Calculated properties

r²SCAN predicts that La1 Mg2 Ni1 (No. 63) has an rms vibrational amplitude of lanthanum along a single axis at T = 0 K of 0.041 Å, an rms vibrational amplitude of magnesium along a single axis at T = 0 K of 0.060 Å and an rms vibrational amplitude of nickel along a single axis at T = 0 K of 0.054 Å. r2SCAN+U predicts that Cr1 F6 Zn1 (No. 148) has an rms vibrational amplitude of zinc along a single axis at T = 0 K of 0.044 Å, an rms vibrational amplitude of chromium along a single axis at T = 0 K of 0.039 Å and an rms vibrational amplitude of fluorine along a single axis at T = 0 K of 0.064 Å. r²SCAN gives LaP5O14 (P21/c) an rms vibrational amplitude of lanthanum along a single axis at T = 0 K of 0.034 Å, an rms vibrational amplitude of phosphorus along a single axis at T = 0 K of 0.042 Å and an rms vibrational amplitude of oxygen along a single axis at T = 0 K of 0.064 Å. r2SCAN+U gives Fe1 H2 O7 P2 (No. 15) an rms vibrational amplitude of iron along a single axis at T = 0 K of 0.044 Å, an rms vibrational amplitude of hydrogen along a single axis at T = 0 K of 0.123 Å, an rms vibrational amplitude of phosphorus along a single axis at T = 0 K of 0.042 Å and an rms vibrational amplitude of oxygen along a single axis at T = 0 K of 0.061 Å. r2SCAN+rVV10 predicts that Mg1 P2 Sr2 (No. 36) has an rms vibrational amplitude of strontium along a single axis at T = 0 K of 0.044 Å, an rms vibrational amplitude of magnesium along a single axis at T = 0 K of 0.058 Å and an rms vibrational amplitude of phosphorus along a single axis at T = 0 K of 0.053 Å. r2SCAN+rVV10 predicts that ordered Mg0.5Zn0.5Se (No. 122) has an rms vibrational amplitude of magnesium along a single axis at T = 0 K of 0.060 Å, an rms vibrational amplitude of zinc along a single axis at T = 0 K of 0.049 Å and an rms vibrational amplitude of selenium along a single axis at T = 0 K of 0.044 Å. r²SCAN predicts that AgBiF4 (P4/mmm) has an rms vibrational amplitude of silver along a single axis at T = 0 K of 0.046 Å, an rms vibrational amplitude of bismuth along a single axis at T = 0 K of 0.034 Å and an rms vibrational amplitude of fluorine along a single axis at T = 0 K of 0.069 Å. r2SCAN+rVV10 gives TiCl4 (P21/c) an rms vibrational amplitude of titanium along a single axis at T = 0 K of 0.056 Å and an rms vibrational amplitude of chlorine along a single axis at T = 0 K of 0.075 Å. r2SCAN+U gives Mo1 Ni1 O4 (No. 63) an rms vibrational amplitude of nickel along a single axis at T = 0 K of 0.041 Å, an rms vibrational amplitude of molybdenum along a single axis at T = 0 K of 0.034 Å and an rms vibrational amplitude of oxygen along a single axis at T = 0 K of 0.058 Å. r²SCAN predicts that Ca1 S4 Sc2 (No. 62) has an rms vibrational amplitude of calcium along a single axis at T = 0 K of 0.055 Å, an rms vibrational amplitude of scandium along a single axis at T = 0 K of 0.046 Å and an rms vibrational amplitude of sulfur along a single axis at T = 0 K of 0.051 Å. r2SCAN+rVV10 gives ordered BaTe0.2S0.8 (No. 12) an rms vibrational amplitude of barium along a single axis at T = 0 K of 0.040 Å, an rms vibrational amplitude of tellurium along a single axis at T = 0 K of 0.040 Å and an rms vibrational amplitude of sulfur along a single axis at T = 0 K of 0.058 Å. r²SCAN gives Ga1 O4 Pt1 (No. 109) an rms vibrational amplitude of platinum along a single axis at T = 0 K of 0.023 Å, an rms vibrational amplitude of gallium along a single axis at T = 0 K of 0.036 Å and an rms vibrational amplitude of oxygen along a single axis at T = 0 K of 0.051 Å. r²SCAN predicts that FeSe2 (Pa-3) has an rms vibrational amplitude of iron along a single axis at T = 0 K of 0.036 Å and an rms vibrational amplitude of selenium along a single axis at T = 0 K of 0.034 Å. r²SCAN gives B2 FeCo an rms vibrational amplitude of iron along a single axis at T = 0 K of 0.037 Å and an rms vibrational amplitude of cobalt along a single axis at T = 0 K of 0.036 Å. r²SCAN predicts that ErPO4 (I41/amd) has an rms vibrational amplitude of erbium along a single axis at T = 0 K of 0.028 Å, an rms vibrational amplitude of phosphorus along a single axis at T = 0 K of 0.037 Å and an rms vibrational amplitude of oxygen along a single axis at T = 0 K of 0.055 Å. r²SCAN predicts that AgMg2F5 (Cmcm) has an rms vibrational amplitude of silver along a single axis at T = 0 K of 0.048 Å, an rms vibrational amplitude of magnesium along a single axis at T = 0 K of 0.051 Å and an rms vibrational amplitude of fluorine along a single axis at T = 0 K of 0.063 Å. r²SCAN gives Bi1 O3 Y1 (No. 161) an rms vibrational amplitude of yttrium along a single axis at T = 0 K of 0.036 Å, an rms vibrational amplitude of bismuth along a single axis at T = 0 K of 0.033 Å and an rms vibrational amplitude of oxygen along a single axis at T = 0 K of 0.061 Å. r2SCAN+U gives Ba4 Mn3 O12 Zr1 (No. 166) an rms vibrational amplitude of barium along a single axis at T = 0 K of 0.036 Å, an rms vibrational amplitude of manganese along a single axis at T = 0 K of 0.034 Å, an rms vibrational amplitude of zirconium along a single axis at T = 0 K of 0.031 Å and an rms vibrational amplitude of oxygen along a single axis at T = 0 K of 0.057 Å. r²SCAN gives Al1 Ba1 F1 O4 Sr2 (No. 140) an rms vibrational amplitude of barium along a single axis at T = 0 K of 0.036 Å, an rms vibrational amplitude of strontium along a single axis at T = 0 K of 0.038 Å, an rms vibrational amplitude of aluminum along a single axis at T = 0 K of 0.043 Å, an rms vibrational amplitude of oxygen along a single axis at T = 0 K of 0.061 Å and an rms vibrational amplitude of fluorine along a single axis at T = 0 K of 0.062 Å. r²SCAN gives Nb4 Si5 V2 (No. 72) an rms vibrational amplitude of niobium along a single axis at T = 0 K of 0.033 Å, an rms vibrational amplitude of vanadium along a single axis at T = 0 K of 0.038 Å and an rms vibrational amplitude of silicon along a single axis at T = 0 K of 0.046 Å. r²SCAN gives NaBeSb (P63/mmc) an rms vibrational amplitude of sodium along a single axis at T = 0 K of 0.078 Å, an rms vibrational amplitude of beryllium along a single axis at T = 0 K of 0.074 Å and an rms vibrational amplitude of antimony along a single axis at T = 0 K of 0.041 Å. r2SCAN+U gives Ba1 Co1 O2 (No. 152) an rms vibrational amplitude of barium along a single axis at T = 0 K of 0.039 Å, an rms vibrational amplitude of cobalt along a single axis at T = 0 K of 0.043 Å and an rms vibrational amplitude of oxygen along a single axis at T = 0 K of 0.065 Å. r2SCAN+U gives Fe1 O6 Sb2 (No. 136) an rms vibrational amplitude of iron along a single axis at T = 0 K of 0.039 Å, an rms vibrational amplitude of antimony along a single axis at T = 0 K of 0.028 Å and an rms vibrational amplitude of oxygen along a single axis at T = 0 K of 0.053 Å. r2SCAN+U predicts that F4 Fe1 Zn1 (No. 65) has an rms vibrational amplitude of zinc along a single axis at T = 0 K of 0.043 Å, an rms vibrational amplitude of iron along a single axis at T = 0 K of 0.043 Å and an rms vibrational amplitude of fluorine along a single axis at T = 0 K of 0.064 Å. r²SCAN gives Y3In5O12 (Ia-3d) an rms vibrational amplitude of yttrium along a single axis at T = 0 K of 0.038 Å, an rms vibrational amplitude of indium along a single axis at T = 0 K of 0.034 Å and an rms vibrational amplitude of oxygen along a single axis at T = 0 K of 0.058 Å. r²SCAN gives vlodavetsite (Ca2Al(SO4)2ClF2·4H2O) an rms vibrational amplitude of calcium along a single axis at T = 0 K of 0.050 Å, an rms vibrational amplitude of aluminum along a single axis at T = 0 K of 0.051 Å, an rms vibrational amplitude of hydrogen along a single axis at T = 0 K of 0.140 Å, an rms vibrational amplitude of sulfur along a single axis at T = 0 K of 0.045 Å, an rms vibrational amplitude of chlorine along a single axis at T = 0 K of 0.068 Å and an rms vibrational amplitude of oxygen along a single axis at T = 0 K of 0.068 Å. r²SCAN gives Be2 Ge1 N4 Si1 (No. 82) an rms vibrational amplitude of beryllium along a single axis at T = 0 K of 0.057 Å, an rms vibrational amplitude of germanium along a single axis at T = 0 K of 0.031 Å, an rms vibrational amplitude of silicon along a single axis at T = 0 K of 0.037 Å and an rms vibrational amplitude of nitrogen along a single axis at T = 0 K of 0.046 Å. r2SCAN+rVV10 predicts that monoclinic GeAs has an rms vibrational amplitude of germanium along a single axis at T = 0 K of 0.042 Å and an rms vibrational amplitude of arsenic along a single axis at T = 0 K of 0.043 Å. r2SCAN+rVV10 gives NaSrP (P-62m) an rms vibrational amplitude of sodium along a single axis at T = 0 K of 0.066 Å, an rms vibrational amplitude of strontium along a single axis at T = 0 K of 0.045 Å and an rms vibrational amplitude of phosphorus along a single axis at T = 0 K of 0.055 Å. r²SCAN gives PN2H (P2/c) an rms vibrational amplitude of phosphorus along a single axis at T = 0 K of 0.039 Å, an rms vibrational amplitude of nitrogen along a single axis at T = 0 K of 0.055 Å and an rms vibrational amplitude of hydrogen along a single axis at T = 0 K of 0.150 Å. r²SCAN gives Bi2 Hf3 Pd4 Sb2 (No. 121) an rms vibrational amplitude of hafnium along a single axis at T = 0 K of 0.031 Å, an rms vibrational amplitude of palladium along a single axis at T = 0 K of 0.036 Å, an rms vibrational amplitude of bismuth along a single axis at T = 0 K of 0.031 Å and an rms vibrational amplitude of antimony along a single axis at T = 0 K of 0.034 Å. r²SCAN predicts that Bi2 Cl1 O4 Tm1 (No. 123) has an rms vibrational amplitude of thulium along a single axis at T = 0 K of 0.031 Å, an rms vibrational amplitude of bismuth along a single axis at T = 0 K of 0.029 Å, an rms vibrational amplitude of oxygen along a single axis at T = 0 K of 0.055 Å and an rms vibrational amplitude of chlorine along a single axis at T = 0 K of 0.064 Å.